- Li₈Te₃O (Pm-3m): revPBE hole mass (harmonic mean over directions) 0.643 m_e
- Al5InN6 (P31m): RPBE hole mass (harmonic mean over directions) 0.669 m_e
- ordered Sc₀.₇₅In₀.₂₅N (C2/m), biaxially strained by +2.25% in the (001) plane: DFT (PBEsol) hole mass (harmonic mean over directions) 0.544 m_e
- SrGaAlTe₄ (I222): DFT-LDA hole mass (harmonic mean over directions) 0.261 m_e
- ordered SnGe₁.₅Si₀.₅N₄ (Cm), +1.2% [001] uniaxial strain: DFT (PBEsol) hole mass (harmonic mean over directions) 0.827 m_e, energy relative to the unstrained cell 1.624 meV/atom, uniaxial stress, positive in tension 4.171 GPa
- ScGa₃O₆ (R3): DFT (PBEsol) hole mass (harmonic mean over directions) 1.880 m_e
- HgZn₅Se₆ (Pm): DFT-LDA hole mass (harmonic mean over directions) 0.163 m_e
- ordered ZrCoSb₀.₇₅P₀.₂₅ (P-43m): DFT (PBE) hole mass (harmonic mean over directions) 1.652 m_e, shear modulus (Hill average) 77.47 GPa, Young's modulus (Hill average) 196.3 GPa, elastic constant C11 269.9 GPa, elastic constant C12 75.97 GPa